1. slab of Ge(111) whose top-layer atoms are each capped with one H, etch step (*Ge)GeHCl2 + HF(g) → *GeH + GeHCl2F(g) (HF breaking the last Ge-Ge back bond), 1.25 nm² slab model: HSE06-D3(BJ)//r2SCAN+rVV10 (remark: not checked against measurements) adsorption energy before reaction (negative if bound) -0.24 eV, reaction energy (from the separated reactants to the separated products) 0.52 eV, reaction energy (from the separated reactants to the adsorbed products, before desorption) 0.16 eV, desorption energy of the gaseous product 0.35 eV
2. SiO2(0001) (α-quartz, 9.7 geminal SiOH/nm²), etch step (*O)Si(OH)3 + H3PO4(g) → *OH + Si(OH)3(OPO(OH)2)(g) (H3PO4 breaking the last Si-O back bond; once the site has reacted with 1 H2O), 1.44 nm² slab model: RPBE//r2SCAN+rVV10 (remark: not checked against measurements) adsorption energy before reaction (negative if bound) -0.42 eV, reaction energy (from the separated reactants to the separated products) -0.23 eV, reaction energy (from the separated reactants to the adsorbed products, before desorption) 0.12 eV, desorption energy of the gaseous product -0.34 eV
3. dimerized Si(100)-(2×1) with one terminal Si-Cl bond per dimer atom, etch step (*Si)2CCl2 + HCl(g) → (*Si)CHCl2 + *SiCl (HCl breaking the C-Si back bond; once the site has reacted with 1 Cl2; C in place of the reacting Si atom), 1.18 nm² slab model: rev-vdW-DF2//r2SCAN+rVV10 (remark: not checked against measurements; includes the strain of a crowded layer) adsorption energy before reaction (negative if bound) -0.15 eV, reaction energy (from the separated reactants to the product) -0.44 eV
4. 2×1 reconstruction of the clean Si(001) surface, reaction GeH4(g) → GeH3* + H* (dissociative adsorption) at neighbouring atoms of two dimers in one row (bare Ge and bare Ge), lateral cell area of 2.36 nm²: rev-vdW-DF2//r2SCAN+rVV10 (remark: not checked against measurements) adsorption energy before reaction (negative if bound) -0.35 eV
5. hydroxylated monoclinic HfO2(-111), with 2.3 terminal OH and 2.3 bridging OH per nm², reaction O-MoCl4* + H2O → O-MoCl3(OH)* + HCl (co-reactant's ligand exchange; following O-H* + MoCl5 → O-MoCl4* + HCl; the grafted Mo is bonded to two O of the surface), 1.31 nm² cell: HSE06-D3(BJ)//r2SCAN+rVV10 (remark: not checked against measurements) adsorption energy before reaction (negative if bound) -1.39 eV, reaction energy (from the separated reactants to the separated products) 0.50 eV, reaction energy (from the separated reactants to the separated products, at the best site found) 0.00 eV, reaction energy (from the separated reactants to the adsorbed products, before desorption) 0.17 eV, desorption energy of the gaseous product 0.33 eV